Formula & Space group & System & Theory & Calculated electronic band gap [eV] \\
\hline
InGa4PAs4 & R3m & at 3 GPa & DD-r²SCANH & 1.2 \\
AlGa2N5Sc2 & R-3m & - & rev-vdW-DF2 & 0.8 \\
Sr3Ag2Cd2P4 & P-3m1 & - & hybrid DFT (HSE06) & 0.7 \\
AuAlSe2 & I-42d & - & GW (G0W0@HSE06) & 1.4 \\
CsInBr2 & R-3m & +2.25% biaxial strain in the (0001) plane & B1WC & 3.3 \\
AlB2N3 & P3m1 & at 3 GPa & vdW-DF2 & 3.7 \\
α-Bi2O5Se & - & - & r²SCAN+D3(BJ)-ATM+SOC & 3.0 \\
CLaMgTi2 & P4/mmm & - & hybrid DFT (HSE06) & 0.0 \\